Within r2SCAN+rVV10, antimony(III) telluride (Sb2Te3) in R-3m (tetradymite structure, tensile strain along [2-1-10], remaining stress components zero) is found to have an E (small strain) of 57 GPa.